r2SCAN predicts that interstitial N at the coincidence interface of C54 TiSi2(001) with Ta-terminated WC-type TaN(0001) (most stable site, one solute atom per 1.38 nm², matched at 7:19 surface cells, rotated by 4.2°, TaN strained by -1.2% and -1.8%, with a the shortest axis and c the longest) (remark: an idealized interface, with no sites tried inside the TaN; the host has moments that may be an artifact) has a shortest N-Si distance from the solute of 1.90 Å, a shortest N-Ti distance from the solute of 1.95 Å, a shortest N-Ta distance from the solute of 2.06 Å, a Bader charge of the N solute of -1.88 e and a Voronoi volume of the N solute of 9.7 Å³.